Simulation summary

[DFT-r2SCAN] InGaZnO4 in a low-density amorphous state at 5.53 g/cm³, In atom (bonded to 6 O; to 5 O without the defect; 3.19 Å from the defect) at an O vacancy holding one H (charge +1; as H on metal; the missing O was bonded to 2 In and 1 Zn; nearest metals In at 1.9 Å, In at 2.0 Å, In at 3.2 Å, Zn at 3.4 Å and In at 3.4 Å) (remark: such values missed their lab check, which had only other elements; a learned potential made the glass; includes a lasting rearrangement of the glass): quadrupole coupling C_Q of ¹¹⁵In = -394 MHz, field-gradient asymmetry η = 0.51
[LAK on r2SCAN geometries] amorphous mixed oxide of indium, gallium and zinc in the atomic proportions 5:1:3, In atom (bonded to 6 O; to 5 O without the defect; 3.84 Å from the defect) at an O vacancy (charge 0; the missing O was bonded to 4 In; nearest metals In at 1.7 Å, In at 1.9 Å, In at 2.1 Å, In at 2.6 Å and Zn at 3.2 Å) (remark: such values missed their lab check, which had only other elements; a learned potential made the glass; it may ionize in a larger cell): quadrupole coupling C_Q of ¹¹⁵In = -158 MHz
[LAK on r2SCAN geometries] amorphous mixed oxide of indium, gallium and zinc in the atomic proportions 4:1:1, In atom (bonded to 5 O and 1 H; to 5 O without the defect; 2.07 Å from the defect) at interstitial H (charge -1; as H on metal; nearest metals Zn at 1.7 Å, In at 2.1 Å, Ga at 2.2 Å, In at 3.2 Å and In at 3.7 Å) (remark: such values missed their lab check, which had only other elements; a learned potential made the glass; usually not the lowest form at this charge; includes a lasting rearrangement of the glass): quadrupole coupling C_Q of ¹¹⁵In = -428 MHz
[DFT-r2SCAN] amorphous In-Ga-Zn oxide (In:Ga:Zn = 2:1:1), In atom (bonded to 5 O; 3.75 Å from the defect) at an O vacancy (charge 0; the missing O was bonded to 1 Ga and 2 Zn; nearest metals Ga at 1.6 Å, Zn at 1.6 Å, Zn at 2.8 Å, Zn at 3.0 Å and Zn at 3.3 Å) (remark: such values missed their lab check, which had only other elements; a learned potential made the glass): quadrupole coupling C_Q of ¹¹⁵In = 287 MHz, field-gradient asymmetry η = 0.66
[DFT-r2SCAN] amorphous mixed oxide of indium, gallium and zinc in the atomic proportions 2:1:2, In atom (bonded to 5 O; to 6 O without the defect; 2.45 Å from the defect) at an O vacancy (charge 0; the missing O was bonded to 2 In and 2 Zn; nearest metals Zn at 1.8 Å, In at 1.9 Å, Zn at 2.2 Å, In at 2.5 Å and In at 2.9 Å) (remark: such values missed their lab check, which had only other elements; a learned potential made the glass; it may ionize in a larger cell): quadrupole coupling C_Q of ¹¹⁵In = 273 MHz, field-gradient asymmetry η = 0.42
[HSE06 on r2SCAN geometries] amorphous mixed oxide of indium, gallium and zinc in the atomic proportions 10:1:1, In atom (bonded to 6 O; 2.63 Å from the defect) at interstitial H (charge -1; as a hydroxyl; nearest metals In at 2.6 Å, In at 2.7 Å, In at 2.7 Å, In at 2.8 Å and In at 2.9 Å) (remark: such values missed their lab check, which had only other elements; a learned potential made the glass; it may ionize in a larger cell; metals trap two of the electrons, and in HSE06 such forms are almost never as stable as charge +1): quadrupole coupling C_Q of ¹¹⁵In = 82 MHz
[HSE06 on r2SCAN geometries] amorphous oxide of In and Zn in the atomic ratio 1:5, In atom (bonded to 5 O; 3.81 Å from the defect) at an O vacancy holding two H (charge 0; as two H on metals; the missing O was bonded to 3 In; nearest metals In at 2.0 Å, In at 2.3 Å, In at 2.8 Å, Zn at 3.5 Å and Zn at 3.6 Å) (remark: such values missed their lab check, which had only other elements; a learned potential made the glass): quadrupole coupling C_Q of ¹¹⁵In = -128 MHz
[DFT-r2SCAN] amorphous mixed oxide of indium, gallium and zinc in the atomic proportions 5:1:6, In atom (bonded to 5 O; 2.79 Å from the defect) at an O vacancy holding two H (charge +2; as one H on metal and a hydroxyl; the missing O was bonded to 1 In, 1 Ga and 1 Zn; nearest metals Zn at 1.7 Å, Ga at 2.0 Å, In at 2.8 Å, Zn at 3.3 Å and Zn at 3.3 Å) (remark: such values missed their lab check, which had only other elements; a learned potential made the glass): quadrupole coupling C_Q of ¹¹⁵In = 241 MHz, field-gradient asymmetry η = 0.63